Simulation summary

MACE-MPA-0 (machine-learned potential) predicts that La2LuScO6 (Pm) (remark: doubtful: the cell and its end members may not have kept one structure) has a formation energy referenced to the P21/m phases of LaLuO3 and LaScO3 of 5.201 meV per atom.